DFT results

Calculations on tetragonal YAu2Ge2 in I4/mmm with DFT-r2SCAN yield an average interband contribution to Im(ε) in the 800–2500 nm range of 29.

With DFT-r2SCAN, we obtain for orthorhombic ordered Hf0.5Ti1.5N in Amm2 an average interband contribution to Im(ε) in the 800–2500 nm range of 24.